Simulation summary

r2SCAN+D3(BJ)-ATM run on monoclinic CaAl2O4 (P21/m, No. 11), sodium at the calcium position (NaCa), on 1 of 4 sublattice sites finished: substitution energy E_sub = 5.22 eV